First-principles data

With DFT (r2SCAN), we obtain for Ge1 S4 Sc5 Se1 (C2/m) a formation energy of -1.97 eV/atom.
Calculations on an atomically thin sheet of Mo1 Nb1 Se4 (C2/m) (number of layers: 1) with DFT (r2SCAN) (remark: doubtful: it includes the strain energy of another functional's geometry) yield a formation energy of -0.83 eV/atom.
With hybrid DFT (HSE06), we obtain for Au1 In2 Pd1 (Fm$\bar{3}$m) (remark: doubtful: it includes the strain energy of another functional's geometry) a formation energy of -0.40 eV/atom.
Calculations on S1 Se1 Ta1 (R3m) with rev-vdW-DF2 yield a formation energy of -1.00 eV/atom.
Calculations on AlNi3Te4Br4 (P1) with r2SCAN+D3(BJ) (remark: doubtful: it includes the strain energy of another functional's geometry) yield a formation energy of -0.50 eV/atom.
Calculations on MgCr5Te6Se2 (R3m) with DFT (PBEsol) yield a formation energy of -0.24 eV/atom.
Calculations on Ba2 Bi1 Li2 Sb1 (Imma) with hybrid DFT (HSE06) yield a formation energy of -1.05 eV/atom.
Calculations on Cu1 P1 Y1 (P$\bar{6}$m2) with DFT (r2SCAN) yield a formation energy of -1.16 eV/atom.